gaseous HNSi⁺, doublet, cation of: iminosilylene by ωB97X-D3(BJ) => N–Si interatomic distance 1.647 Å, N–H interatomic distance 1.018 Å, H–N–Si angle 180 degrees